Calculated properties

crystal; symmetry; functional; remark; result
ScAu₈Zn₂; C2/m; r2SCAN meta-GGA; -; C46 6.5 GPa
La₆Al₂SiSe₁₄; P3; r²SCAN+rVV10; -; "C11 96.2 GPa; C12 35.0 GPa; C13 41.4 GPa; C33 75.2 GPa; C44 30.5 GPa; C14 1.5 GPa"
SrCa2Ag; Cmcm; r2SCAN meta-GGA; -; "C11 28.9 GPa; C12 20.1 GPa; C13 21.1 GPa; C22 26.9 GPa; C23 14.2 GPa; C33 27.1 GPa"
CaNiSi₂; Cmcm; r2SCAN meta-GGA; -; "C11 159 GPa; C12 66.3 GPa; C13 37.8 GPa; C22 177 GPa; C23 90.7 GPa; C33 204 GPa"
Ni₅ZnGa₄; P4/mmm; r2SCAN meta-GGA; -; "C11 192 GPa; C12 169 GPa; C13 166 GPa; C33 193 GPa; C44 103 GPa; C66 104 GPa"
SrTiVO₅; C2/c; r²SCAN+U; elastically unstable; C46 29.3 GPa
NdCu₄Al₈; I4/mmm; r2SCAN meta-GGA; -; "C11 207 GPa; C12 68.0 GPa; C13 61.6 GPa; C33 206 GPa; C44 70.0 GPa; C66 80.4 GPa"
Pd2Pt4Bi; C2/m; r2SCAN meta-GGA; -; C46 26.5 GPa
SrLaCuSi₃; Fmmm; r2SCAN meta-GGA; -; "C11 181 GPa; C12 37.7 GPa; C13 40.9 GPa; C22 128 GPa; C23 36.5 GPa; C33 187 GPa"
NiPdTe₄; P2/m; r²SCAN+rVV10; -; "C44 46.4 GPa; C55 21.2 GPa; C66 23.7 GPa; C15 -3.2 GPa; C25 -11.3 GPa; C35 6.4 GPa"
MgPd₅; C2/m; r2SCAN meta-GGA; -; "C11 237 GPa; C12 126 GPa; C13 110 GPa; C22 237 GPa; C23 108 GPa; C33 255 GPa"
C₁₄H₂₆N₂O₁₀; P1; r²SCAN+rVV10; -; "C44 9.1 GPa; C55 10.9 GPa; C66 5.9 GPa; C14 2.5 GPa; C15 1.2 GPa; C16 6.5 GPa"
Y₅Ru₂; C2/c; r2SCAN meta-GGA; -; "C11 93.0 GPa; C12 40.3 GPa; C13 45.9 GPa; C22 92.1 GPa; C23 53.1 GPa; C33 98.9 GPa"
CaLa₂MnO₆; R-3; r²SCAN+U; -; C15 -16.0 GPa
LiBaCrF6; P21/c; r²SCAN+U; -; "C11 94.2 GPa; C12 41.5 GPa; C13 50.5 GPa; C22 43.0 GPa; C23 17.6 GPa; C33 77.4 GPa"
C₇H₆N₆O₂; P-1; r²SCAN+rVV10; -; "C24 -1.6 GPa; C25 -0.6 GPa; C26 5.2 GPa; C34 0.2 GPa; C35 -1.7 GPa; C36 3.1 GPa"
AgCuS; Pnma; r2SCAN meta-GGA; -; "C11 51.5 GPa; C12 22.6 GPa; C13 17.5 GPa; C22 129 GPa; C23 64.3 GPa; C33 103 GPa"
Y8SnGe5; I-4; r2SCAN meta-GGA; -; C16 -3.3 GPa
Ba₄Sc₃O₁₀; I4/mmm; r2SCAN meta-GGA; -; "C11 204 GPa; C12 62.7 GPa; C13 68.1 GPa; C33 195 GPa; C44 33.0 GPa; C66 47.3 GPa"
Ba₃PdIn; C2/m; r2SCAN meta-GGA; -; "C44 12.9 GPa; C55 6.8 GPa; C66 10.3 GPa; C15 1.5 GPa; C25 -1.1 GPa; C35 2.1 GPa"
Mg₇(PO₄)₂(OH)₈; P2₁/c; r2SCAN meta-GGA; -; "C11 157 GPa; C12 60.9 GPa; C13 40.1 GPa; C22 197 GPa; C23 53.3 GPa; C33 167 GPa"
Ag₇IrF₁₂; P-1; r2SCAN meta-GGA; -; "C45 -2.8 GPa; C46 1.2 GPa; C56 -0.9 GPa"
indium(II) sulfide; Pnnm; r2SCAN meta-GGA; -; "C11 20.5 GPa; C12 26.5 GPa; C13 15.9 GPa; C22 112 GPa; C23 11.0 GPa; C33 77.1 GPa"
Ca₂Fe₂Si₂N; C2/m; r2SCAN meta-GGA; -; "C11 190 GPa; C12 45.3 GPa; C13 39.8 GPa; C22 152 GPa; C23 62.8 GPa; C33 144 GPa"